Calculated properties

We ran optB86b-vdW on bilayer 3R-WSe$_2$ with stacking sequence AbA-BcB from bottom to top (under a vertical pressure of 1 GPa, sites lettered from the bottom, anions in capitals) (remark: not checked against measurements; sensitive to the choice of valence shells) and found that its interlayer spacing d (between the facing atomic planes) is 3.075 angstrom.
We ran CCSD(T)//ωB97X-D3(BJ) on the gas-phase dissociative ionization e⁻ + AlMe(NH2)2 → Al(NH2)2⁺ + CH3 + 2 e⁻ (remark: not checked against measurements) and found that its 0 K thermochemical threshold energy is 10.28 eV.
When wurtzite GaN with Zn on 12.5% of the cation sites and Mo on 4.17% of the cation sites (stress-free, one quasi-random Ga40Zn6Mo2N48 cell, uniform polarization reversal through the layered hexagonal structure) is calculated with r²SCAN (remark: not checked against measurements), the energy barrier for polarization reversal is 372.4 meV per formula unit, the energy offset of the reversed-polarization state from the starting state, without dopant migration is 5.2 meV per formula unit and the P$_s$ along c (ΔP/2) is 131.4 μC/cm².
When tetragonal (P42/nmc) HfO2 with Ca on 6.25% of the cation sites and Mo on 6.25% of the cation sites (stress-free, one quasi-random Hf28Ca2Mo2O64 cell) is calculated with PBEsol (remark: the same calculation in r2SCAN+rVV10 missed its lab check; the tetragonal cell is distorted, and is tetragonal only on average), the energy relative to the polar o-phase (Pca2_1) is 7.0 meV per formula unit.
When the first transition state in the aqueous cleavage of the Si-O bond of SiF3-OSiH3 (a cluster model of SiO2) by water (helped by H2PO4⁻) (3 further explicit waters, etchant at 1 mol/L, associative path; at this point: Si-O forms) is calculated with ωB97M-V/SMD//B3LYP-D4, the Si–O(leaving group) Wiberg bond index is 0.76, the IAO charge on the central Si atom is 2.07 e, the IAO-derived partial atomic charge on the O being displaced is -1.02 e and the WBI of the forming Si–O bond is 0.23.
We ran HSE06 ΔSCF on r2SCAN+rVV10 geometries on an N atom (bonded to 2 C and Si; accepting an H bond from O) of intact adsorbed SiMe2(NMe2)2 on OH-terminated m-HfO$_2$($\bar{1}$11) (terminal OH: 2.3 nm⁻², bridging OH: 2.3 nm⁻²) (coverage 0.76 per nm²) (remark: its lab check passed, but had no case like this) and found that its N 1s core-level binding energy (CLBE, from the surface's pre-adsorption vacuum level, aligned to one measured peak) is 403.84 eV.
When an O atom (bonded to 1 In, 1 Ga and 2 Zn; 1.85 Å from the defect) at interstitial H (charge -1; as a hydroxyl; nearest metals Zn at 2.4 Å, Zn at 2.4 Å, Zn at 2.6 Å, Zn at 2.7 Å and In at 2.7 Å) in a-InGaZnO (In:Ga:Zn = 1:3:6) is calculated with r²SCAN (remark: not checked against measurements; a learned potential made the glass; it may ionize in a larger cell; metals trap two of the electrons, and in HSE06 such forms are almost never as stable as charge +1; without the cell's charged background, about 0.2 eV higher per unit of positive charge; with the core hole its sign may differ), the O 1s binding energy shift in the initial-state approximation, relative to the O mean in the pristine film is 0.00 eV and the initial-state contribution to the O 1s binding energy shift, referenced to the same atom with no defect present is -0.01 eV.
When the gas-phase reaction Zr(GeH3)(NMe2)3 → Zr(NMe2)3 + GeH3 is calculated with a collision-limit estimate on ωB97M-V//PBE0-D3(BJ) (remark: not checked against measurements), the log10 of an upper bound on the high-pressure rate constant in s⁻¹ at 200 °C is -12.6, the log10 of an upper bound on the high-pressure rate constant in s⁻¹ at 300 °C is -7.2 and the log10 of an upper bound on the high-pressure rate constant in s⁻¹ at 400 °C is -3.4.
We ran LAK on r2SCAN geometries on an O atom (bonded to 3 In and 1 Zn; 3.91 Å from the defect) at interstitial H (charge -1; as a hydroxyl; nearest metals Zn at 2.3 Å, Zn at 2.3 Å, In at 2.5 Å, Zn at 2.6 Å and Zn at 2.6 Å) in non-crystalline In-Zn oxide of metal composition In:Zn = 1:5 (remark: such values missed their lab check; a learned potential made the glass; it may ionize in a larger cell; metals trap two of the electrons, and in HSE06 such forms are almost never as stable as charge +1; includes a lasting rearrangement of the glass) and found that its ¹⁷O quadrupole coupling constant (C_Q) is 3.26 MHz.
We ran optB88-vdW//rev-vdW-DF2 on cyclo[CH(SiCl)CHCHCHCH] adsorbed on Si/Ti-terminated C54-TiSi2(131) (axes a < b < c) (remark: the same calculation in rev-vdW-DF2 missed its lab check; some starts fell apart, so it may be short-lived) and found that its formation energy referenced to gas-phase HCl, SiH$_4$, CH$_4$ and H$_2$ is 3.08 eV.
We ran r2SCAN + a Boltzmann size-effect model on δ-Al$_3$Pd$_2$ ((10-10) top surface, current in that plane and perpendicular to [-12-10], single crystal with fully diffuse surfaces) (remark: not checked against measurements; its bulk resistivity comes from a calculation that missed its lab check) and found that its 295 K resistivity of a 5 nm-thick film is 20.1 μΩ-cm, its 295 K resistivity of a 10 nm-thick film is 14.8 μΩ-cm and its 295 K resistivity of a 20 nm-thick film is 11.6 μΩ-cm.
We ran ωB97M(2)//PBE0-D3(BJ) on the gas-phase reaction ZrI(OMe)3 → Zr(OMe)3 + I (remark: not checked against measurements) and found that its DH_298 (bond dissociation enthalpy) is 361.4 kJ mol⁻¹.
We ran r2SCAN-D4/SMD//B3LYP-D4 with no outer waters on the reaction [Bi(NH$_3$)$_5$(H$_2$O)$_2$]³⁺ + NH$_3$ ⇌ [Bi(NH$_3$)$_6$(H$_2$O)]³⁺ + H$_2$O in aqueous solution (remark: the same calculation in ωB97M-V/SMD missed its lab check; the method's mean absolute error on like measurements is 8.8 log units) and found that its log₁₀ K$_{bind}$ (25 °C) is 1.5.
We ran LC-ωPBE-D3(BJ)/SMD//B3LYP-D4 with no outer waters on the aqueous conversion of [Fe(CN)4(H2O)2]⁻ (octahedral, doublet, ligand bound by 4 C) to [Fe(CN)4(H2O)2]⁻ (octahedral, sextet, ligand bound by 4 C) (ligand, in any protonation state: cyanide) (remark: not checked against measurements) and found that its standard Gibbs energy change (ΔG°, 25 °C) is 98.7 kJ mol⁻¹.
We ran r²SCAN on AlN in the flat-layer P6_3/mmc-type hexagonal structure (planarity imposed), 16.7% of cation sites occupied by Lu (clamped to the wurtzite phase's (0001) plane at -3% biaxial strain, one quasi-random Al40Lu8N48 cell) (remark: not checked against measurements) and found that its ΔE vs. wurtzite film is 612.5 meV per formula unit.
We ran r2SCAN+rVV10//rev-vdW-DF2 on the reaction between surface-bound AlCl and H that leaves Al and HCl adsorbed on a RuAl(100) surface terminated by aluminum (remark: the same calculation in rev-vdW-DF2 missed its lab check; the path may rise further; only an estimate, as no saddle converged; the top lies below the separated reactants or products) and found that its E$_{TS}$ − E$_{IS}$, with the reactants adsorbed separately as the initial state is 1.07 eV.
When an O atom (bonded to 3 Ga; 3.75 Å from the defect) at interstitial H (charge +1; as a hydroxyl; nearest metals Ga at 2.4 Å, Ga at 2.5 Å, Ga at 2.6 Å, Ga at 2.6 Å and Ga at 2.7 Å) in amorphous Ga$_2$O$_3$ is calculated with HSE06 on r2SCAN geometries (remark: such values missed their lab check; a learned potential made the glass), the ¹⁷O quadrupole coupling constant (C_Q) is 4.38 MHz.
When Sb in place of one Mo atom in the top plane of the Mo(110) surface is calculated with BEEF-vdW on rescaled rev-vdW-DF2 geometries (remark: the same calculation in rev-vdW-DF2 missed its lab check on pure metals), the substitutional impurity formation energy (μ_Sb set by gaseous SbH$_3$ minus 3/2 H$_2$, μ_Mo by bulk solid Mo) is -3.16 eV and the segregation energy relative to the equivalent site 4.4 Å below the surface (negative if this site is favored) is -2.58 eV.
When a Zn–Zn defect pair ($\mathrm{Zn_{Ga}}$–$\mathrm{Zn_{Ga}}$) in monoclinic GaInO$_4$Zn (space group P2/m) (Ga and Zn ordered in rows, charge -1, spin 1/2, about Cs symmetry, nucleus: In with 6 O at 2.16 to 2.21 Å, 3.28 Å from the atom with the most spin) is calculated with r2SCAN on HSE06 geometries, the quadrupolar coupling constant C$_Q$ of ¹¹⁵In is 142 MHz and the site spin magnetisation (Voronoi-cell integration) is -0.002 electrons.
We ran PBEsol on HSE06 geometries on Al on C's site in C (space group Fd-3m) (charge 0, spin 1/2, about C3v symmetry, nucleus: C with 3 C at 1.50 to 1.52 Å and 1 Al at 1.77 Å, 2.92 Å from the atom with the most spin, mean of 3 alike) and found that its carbon-13 contact hyperfine coupling is 1.14 MHz, its dipolar ¹³C hyperfine coupling constant T (A∥ = a$_{iso}$ + 2T) is 3.94 MHz and its site spin magnetisation (Voronoi-cell integration) is 0.029 electrons.
When gas-phase abstraction from Al(C$_2$H$_5$)$_3$ by OH to form Al(C$_2$H$_4$)(C$_2$H$_5$)$_2$ and H$_2$O is calculated with PW6B95-D3(BJ)//ωB97X-D3(BJ), the ΔH$_{rxn}$ at 298 K is -138.3 kJ mol⁻¹.
We ran PBEsol on r2SCAN+rVV10 geometries on perovskite SrTiO$_3$:Zn,Nb (1 Zn_Ti + 2 Nb_Ti per 8 f.u.) (lowest arrangement found, stress-free, space group P1, pseudocubic axes a ≤ b ≤ c) (remark: not checked against measurements; functionals give different space groups) and found that its mean Z*$_{aa}$(Sr) is 2.53 e, its average Z*$_{bb}$(Sr) is 2.53 e, its mean Sr Born charge Z* parallel to the c axis is 2.63 e, its mean Z*$_{aa}$(Zn) is 2.91 e, its average Z*$_{bb}$(Zn) is 2.91 e and its mean Zn Born charge Z* parallel to the c axis is 3.00 e.
We ran ωB97X-D3(BJ) on gaseous Ge(OH)(hfac)⁻ (doublet, anion of: (hexafluoroacetylacetonato)(hydroxo)germanium) and found that its Hirshfeld partial charge on germanium is 0.23 e, its Hirshfeld charge of the hydroxo ligand is -0.27 e, its Hirshfeld charge on the hexafluoroacetylacetonato ligand is -0.96 e, its spin population (Hirshfeld) of the germanium atom is 0.02, its Hirshfeld spin population on the hydroxo ligand is 0.01 and its Hirshfeld spin population on the hexafluoroacetylacetonato ligand is 0.97.
When the gas-phase reaction Ir(acac)3 + HF → IrF(acac)2 + Hacac (acac: acetylacetonato) is calculated with ωB97M-V//PBE0-D3(BJ) (remark: not checked against measurements; the saddle lies below the separated products; the barrier from the reactants' complex may be much higher), the enthalpy of activation, ΔH‡, at T = 298 K for a single step, with separated reactants as the zero of enthalpy is 107.1 kJ mol⁻¹, the Gibbs free energy of activation at 298 K and 1 bar (one step, relative to separated reactants) is 145 kJ mol⁻¹, the Gibbs free energy of activation at 500 K and 1 bar (one step, relative to separated reactants) is 172 kJ mol⁻¹ and the Gibbs free energy of activation at 700 K and 1 bar (one step, relative to separated reactants) is 199 kJ mol⁻¹.
We ran transition-state theory on rev-vdW-DF2//r2SCAN+rVV10 on the reaction H* + H* → H2(g) (recombinative desorption) at the two atoms of one dimer (Si-H and Si-H) on otherwise clean Ge(001)-2×1, with its top layer of Si (2.56 nm² cell) (remark: r2SCAN+rVV10 missed its lab check on barriers) and found that its log k (base 10, s⁻¹), 300 °C is -5.7, its log k (base 10, s⁻¹), 400 °C is -2.9 and its log k (base 10, s⁻¹), 500 °C is -0.7.
We ran ωB97M-V//ωB97X-D3(BJ) on dissociative electron attachment to gas-phase PtBr$_3$ yielding Br⁻ and PtBr$_2$ (remark: not checked against measurements) and found that its 0 K thermochemical threshold energy is -1.78 eV.
We ran RPBE//rev-vdW-DF2 on the reaction SiCl3* → SiCl2* + Cl* on Ir(111) (remark: not checked against measurements) and found that its reaction energy at infinite separation of the adsorbed species is -0.23 eV.
We ran r2SCAN ΔSCF on r2SCAN+rVV10 geometries on a surface N atom (bonded to 2 H and Al; accepting 3 H bonds from N, donating an H bond to N; level with the adsorbate-free surface's top heavy atom) beside reacted HF (split into F (on Al) and H (on N)) on NH$_2$-terminated AlN(0001) with NH$_3$ replacing NH$_2$ on one in four of the top Al atoms (coverage 1.00 per nm²) (remark: its lab check passed, but had no case like this; the slab has an unscreened polarization field; other products may be lower) and found that its ΔBE_final(N 1s) vs. substrate peak is 0.92 eV.
When a C atom (in C2H2F3O2; bonded to 3 F and C) of reacted CF3COOH (turned into C2H2F3O2 (with H from the slab, on Ru)) on H_fcc/Ru(0001) at θ_H = 1 (coverage 0.99 per nm²) is calculated with RPBE ΔSCF on r2SCAN+rVV10 geometries (remark: not checked against measurements; other products may be lower), the C 1s core-level shift relative to C bonded to 3 F and one C in gas-phase CF$_3$COOH after adding the work function of the adsorbate-free surface is -2.15 eV.
When the gas-phase dissociation BCl2(OMe)⁻ → BCl2 + OCH3⁻ is calculated with ωB97M-V//ωB97X-D3(BJ) (remark: not checked against measurements; the ion is at best metastable), the energy change on dissociation at 0 K is 3.99 eV.
When gaseous CO (name: carbon monoxide) is calculated with ωB97X-D3(BJ), the zero point energy (ZPE) is 0.139 eV and the harmonic vibrational frequency is 2240 cm-1.
We ran rev-vdW-DF2 on the reaction Ta(CH3O)2N* + H* → Ta(CH3O)N* + CH3OH* on N-terminated ε-TaN(10-11) (remark: this method puts whole depositions too far uphill) and found that its reaction energy at infinite separation of the adsorbed species is 1.95 eV.